{"formula": "Fe10O9F11", "sg": "Pm", "xc": "r2SCAN+U", "separation of the two highest valence bands in the VBM spin channel [eV]": 1.19, "energy distance to the opposite-spin VBM [eV]": 0.88}
{"formula": "Ir4La3Si4", "sg": "Immm", "xc": "r2SCAN", "perceptual lightness L*": 73, "color coordinate a*": 3, "yellowness (b*)": 2, "CIELAB chroma": 3}